DFT results

hybrid DFT (HSE06) gives a Sn dopant on a Tl site (Sn_{Tl}) in TlKSe₃ [Cmc2₁, no. 36] (1 out of 8) (remark: doubtful: it includes the strain energy of another functional's geometry) an energy of substitution of 1.1 eV. PET-MAD-S 1.6 (machine-learned potential) predicts that LaNb2Al4 [I4/mmm] (remark: without LO-TO splitting) has an ω_max(Γ) of 322 1/cm. rMS-RPBEl predicts that a neutral Ni-site vacancy (V_{Ni}) (site 3 of 3) in Ni₃Si [I4/mmm, no. 139] (supercell size: 32 atoms, chemical potential limit: Ni-rich) (remark: doubtful: it includes the strain energy of another functional's geometry) has a formation energy E_f of 1.1 eV. hybrid DFT (HSE06) gives the (112̄0) face of SnPbMgS₃ [P3m1, no. 156] (7.9 Å thick film) a computed min. direct gap of 2.183 eV. hybrid DFT (HSE06) predicts that VCs₂OF₅ [I4mm, no. 107] has a computed min. direct gap of 4.920 eV. TASK predicts that the (1 0 0) face of Al₂SrTe₄ [I422, no. 97] (8.2 Å thick film) has an EA of 2.5 eV. PBEsol+D3(BJ) gives the (1 0 0) face of Al₂Ga₂Mg [I4/mmm, no. 139] (8.2 Å thick film) a vacuum work function of 4.4 eV. hybrid DFT (HSE06) predicts that a Pd dopant on an Ir site (Pd_{Ir}) in L12 Ir₃Ti (1 out of 24) has an energy of substitution of 0.3 eV.